Calculated properties

Calculations on monoclinic LaRhGe (C2/m) with WC yield a density of states N(E) averaged over approximately E_F ± 0.2 eV of 0.484 states/eV per atom. Calculations on trigonal AuCu2Sn3(10-10) (P-3m1) (3.6 Å film) with r2SCAN yield a density of states N(E) averaged over approximately E_F ± 0.2 eV of 0.517 states/eV per atom. Calculations on hexagonal Ca5Mg(11-20) (P-6m2) (5.7 Å film) with HSE06 yield a density of states N(E) averaged over approximately E_F ± 0.2 eV of 1.076 states/eV per atom. Calculations on hexagonal La2Ni2GeSi(11-20) (P-6m2) (8.1 Å film) with HSE06 yield a density of states N(E) averaged over approximately E_F ± 0.2 eV of 0.761 states/eV per atom.